amorphous In-Ga-Zn-O (In:Ga:Zn = 3:1:1), In atom (bonded to 5 O at 2.09 to 2.18 Å), melt-quench model no. 3, without defects
functional: HSE06 on r2SCAN geometries
remark: such values missed their lab check, which had only other elements; a learned potential made the glass
quadrupole coupling C_Q of ¹¹⁵In: 147 MHz

H3PO4-induced Si–N bond scission at the Si(OH)2-NH unit of the silicon nitride model ring Si(OH)2NH(SiH2NH) in water, associative attack at 1 molar etchant, with 3 more water molecules included explicitly
functional: ωB97M-V/SMD//B3LYP-D4
remark: this method missed its lab check; rough, as its top isn't a saddle; ωB97M-V's Si-N barriers are far below those from measured etch rates
Gibbs energy barrier at 25 °C (largest rise from the reactants or any minimum reached first): 11.2 kJ/mol
log10 of the Eyring rate per bond in s⁻¹ (25 °C, 1 mol/L of etchant): 10.8

YAG (Y3Al5O12) (Ia-3d), Mg on Y's site
functional: r2SCAN with HSE06 band edges + a polaron self-interaction correction
remark: a charge may not be stable; the host's gap may be too narrow; the carriers probably lie mostly on the host's atoms; this method missed its lab check
transition level above valence band (0/-1): 1.62 eV
transition level below conduction band (0/-1): 4.63 eV

wurtzite GaN with Sc on 4.17% of the cation sites, stress-free, one quasi-random Ga46Sc2N48 cell, single domain
functional: r2SCAN+rVV10
clamped-ion piezoelectric constant e33: -0.88 C/m²
internal-strain part of the piezoelectric constant e33: 1.75 C/m²
clamped-ion elastic constant C33: 451 GPa

the 180° domain wall on (11-20) in wurtzite Al0.750Sc0.125Y0.125N, the armchair inversion boundary, one random arrangement of 240 sites
functional: r2SCAN on r2SCAN+rVV10 geometries
remark: not checked against measurements
wall energy: 232 mJ/m²
mean barrier for the wall to move one step, held flat: 207 mJ/m²

bare C54-TiSi2(001), MoO2Cl2 adsorbed on a full inhibitor layer of trimethoxy(propyl)silane (bound by Si(nPr)(OMe)3 → SiC5H13O2* + CH3O*; 1.3 per nm²), 1.57 nm² cell
functional: transition-state theory on optB88-vdW//r2SCAN+rVV10
remark: not checked against measurements; the slab has a lower form; with estimated vibrations
Arrhenius activation energy of molecular desorption (400 °C): 4.43 eV
log10 of the rate constant of molecular desorption in s⁻¹ (250 °C): -23.5
log10 of the rate constant of molecular desorption in s⁻¹ (400 °C): -13.9
log10 of the rate constant of molecular desorption in s⁻¹ (550 °C): -7.9

InGaZnO4 (amorphous, quench rate = 270 K/ps), Ga atom (bonded to 4 O at 1.80 to 1.88 Å), melt-quench model no. 5, without defects
functional: r2SCAN with semicore states
remark: such values missed their lab check; a learned potential made the glass
quadrupole coupling C_Q of ⁷¹Ga: 15.3 MHz

gas-phase dissociation MoF5(NHMe)⁻ → MoF5 + NHMe⁻
functional: ωB97M-V//ωB97X-D3(BJ)
remark: not checked against measurements
dissociation energy at 0 K: 5.20 eV